According to harmonic transition-state theory on RPBE//rev-vdW-DF2, the dissociation of adsorbed N₂H₄ into adsorbed NH₂NH and H on the Ir(211) surface precovered with 1.6 MeCp ligands per nm² (A = 1.82 nm²) (remark: any barrier to entering the layer is left out) has a log₁₀ of the reaction probability per gas-surface collision at 300 °C, without blocking by the layer of -2.3.

At the hybrid DFT (HSE06) level, hydrogen interstitial defect in a-In-Si-O, In/Si = 5/1 (N = 155 atoms, sample 1) (remark: a learned potential made the glass; not checked against measurements; the RPA puts such levels lower in energy) shows a conduction band minimum minus the (+1/-1) transition level from the lowest formation energy over sites in each charge state (only the hydride included for -1) of -0.90 eV and a CTL (+1/-1) depth from the CBM, most stable site at each charge of -0.67 eV.

According to hybrid DFT (HSE06), V_Ga near the HfO₂/GaN(0001) interface (6.1 Å deep in GaN from interface 1, the Ga-polar (0001) face of GaN in contact with HfO₂, 4-fold N coordinated) (remark: one site in one model; a broken-symmetry spin state; this method missed its lab check) has an effective correlation energy U_eff at charge state 0 of 0.62 eV.

According to harmonic transition-state theory on rev-vdW-DF2, NbCl₅(ads) → NbCl₄(ads) + Cl(ads) on Si-terminated NbSi₂(101̄2) at an Cl precoverage of 7.8 nm⁻² (A = 1.53 nm²) (remark: this method missed its lab check on clean surfaces' barriers; the layer has a lower arrangement that the search missed; the saddle has no imaginary mode on a rigid slab; the surface itself rearranges; the layer rearranges into a higher form than its reference, and a lower one may exist; may be too fast, as any rise to the separated fragments isn't counted) has a log₁₀ of the reaction probability per gas-surface collision at 300 °C, without blocking by the layer of -23.9.

At the rev-vdW-DF2 level, an individual In atom on an uncovered RuAl(110) substrate shows a d(ad–Ru), shortest, most stable site of 2.71 Å, a zad − z_top(clean) at the lowest-energy site of 2.23 Å, a Bader charge in the ground-state adsorption site of 0.30 e and an adatom spin moment magnitude (Hirshfeld) at the preferred adsorption site of 0.00 μB.

According to DFT (r2SCAN), an O atom (bonded to 1 Ga and 3 Zn; 3.55 Å from the defect) at an O vacancy with one H 4.2 Å away (charge -1; as H on metal; the missing O was bonded to 2 In and 2 Ga; the metals nearest to the vacant site are In at 1.6 Å, Zn at 1.8 Å, Ga at 1.9 Å, Ga at 3.1 Å and Ga at 3.6 Å) in a-InGaZnO (In:Ga:Zn = 2:3:1) (remark: such values missed their lab check; a learned potential made the glass; it may ionize in a larger cell; metals trap two of the electrons, and in HSE06 such forms are almost never as stable as charge +1) has an electric quadrupole coupling constant C_Q of the O-17 nucleus of -1.76 MHz and an electric field gradient asymmetry parameter of 0.64.

At the r²SCAN with HSE06 band edges level, Sr on Al's site in MgAl2O4 spinel (Fd-3m) (in the growth that favours it most, with chemical potentials relative to the elements of -5.3 eV for Sr and -6.77 eV for Al) (remark: not converged with the cell's size; not checked against measurements) shows a formation energy at the VBM for charge state -1 of 6.76 eV and a midgap formation energy of 3.17 eV.

At the DFT (r2SCAN) level, a Si dangling bond (backed by three Si) near the interface of Al2O3 on Si(001) (0.5 Å into the Si from interface 2, the lower (001) face of Si against Al2O3, total charge 0, reaction: Si• + H2 → Si-H + H) (remark: one path at one site in one model; the same calculation in HSE06 missed its lab check) shows an E(separated products) − E(separated reactants) of 1.18 eV.

According to HSE06 (partly with r²SCAN force constants) + T-matrix and Boltzmann transport, a Mn interstitial (Mnᵢ) in 3C-SiC (F4̄3m) (charge state +2, 5 unpaired electrons, free-carrier scattering neglected, defect concentration 1 × 10²⁰ cm⁻³) (remark: the same calculation in r2SCAN missed its lab check on dopants that give free carriers; the defect's scattering is probably a little low; leaves out scattering by the defect's spin or reorientation; may not be converged in the phonon mesh) has a LTC at 300 K with the defect modelled as massless and altering only the interatomic force constants of 325 W/m·K.

At the r²SCAN-D4//ωB97X-D3(BJ) level, the gas-phase formation of Ta(CH₃)₄I and Al(CH₃)₂I from Ta(CH₃)₃I₂ and Al(CH₃)₃ via ligand exchange (remark: not checked against measurements) shows a ΔH_rxn at 298 K of 7.1 kJ/mol.

According to DFT (r2SCAN), interstitial Pd in amorphous TiSi (starting positions at the largest voids, after relaxation, mean over sites) (remark: this method missed its lab check; a learned potential made the glass; single hops understate the barrier to diffusion) has a min Em (single hop) of 1.25 eV and a transition-state solution energy for the easiest hop, relative to bulk palladium of 0.53 eV.

At the r²SCAN on r²SCAN+rVV10 geometries level, an O atom (bonded to H and C; accepting an H bond from O, donating an H bond to O) of intact adsorbed hexafluoroacetylacetone (enol) on hydroxylated m-HfO₂(1̄11) termination (per nm²: 2.3 terminal OH, 2.3 μ-OH, 2.3 H₂O) (coverage = 0.76/nm2) (remark: at best metastable, as a reacted form is lower; a bond of the surface opens) shows a Q_Bader of O (ground state) of -1.20 e, a Bader charge of O with the core hole (hole charge included) of -0.72 e and a change in adsorbate Bader electron population from the ground state to the core-hole state (overestimates electron transfer) of 0.24.

At the optB88-vdW//rev-vdW-DF2 level, the reaction CH3CH2OH* → CH2CH2OH* + H* on Mo(110) precovered with 5.3 Br per nm² (1.12 nm² cell) (remark: not checked against measurements; the layer rearranges into a higher form than its reference, and a lower one may exist) shows a reaction energy with each species adsorbed separately of 0.06 eV.

According to HSE06 on r²SCAN geometries (VASP), B replacing Ga at the coherent twin interface with (111) twin plane in GaP (F4̄3m) (rotation twin, q = 0) (remark: not checked against measurements) has a segregation energy at the site closest to the fault plane (negative = bound) of 0.052 eV and a segregation energy at the lowest-energy site near the fault (negative = bound) of -0.009 eV.

At the r²SCAN ΔSCF level, an In atom (neighbours O at 2.07, 2.08, 2.35 and 2.41 Å; H at 1.81 Å; nearest metal In at 3.22 Å; 1.81 Å from the defect) at an O vacancy with one H 2.8 Å away (charge -1; as H on metal; the missing O was bonded to 2 In and 1 Zn; the metals nearest to the vacant site are In at 1.8 Å, Zn at 1.9 Å, In at 2.5 Å, Zn at 2.7 Å and In at 3.6 Å) in non-crystalline In-Zn oxide of metal composition In:Zn = 5:1 (remark: not checked against measurements; a learned potential made the glass; it may ionize in a larger cell; metals trap two of the electrons, and in HSE06 such forms are almost never as stable as charge +1; without the cell's charged background, about 0.2 eV higher per unit of positive charge) shows an EB(In 3d) − ⟨EB(In 3d, defect-free film)⟩ of 0.06 eV.

At the r²SCAN on HSE06 geometries level, the Hf–vacancy complex (Hf(Al)–Va(Al)) in alpha-Al₂O₃ (charge +2, spin 2, about C1 symmetry, nucleus: Al with 6 O at 1.82 to 1.95 Å, 1.95 Å from the atom with the most spin, mean of 2 alike) (remark: the ground state is unsure) shows a ²⁷Al CQ of -2.72 MHz and a local spin population from Voronoi analysis of -0.010 electrons.